## scandium bismuthide (P6_3/mmc, No. 194)
PBEsol results
net moment: 0.00 μB/atom